Simulation summary

formula, symmetry, system, functional, remark, isotropic ²⁷Al hyperfine coupling a [MHz], axial ²⁷Al hyperfine coupling b (A∥ = a + 2b) [MHz]
wurtzite AlN, "P63mc, No. 186", "Hf–Mg complex (HfAl–MgAl), charge +1, spin 1/2, about Cs symmetry, nucleus: Al with 4 N at 1.87 to 1.91 Å, 1.91 Å from the atom with the most spin", PBEsol on HSE06 geometries, the isotropic part lacks core polarization, -16.0, 0.59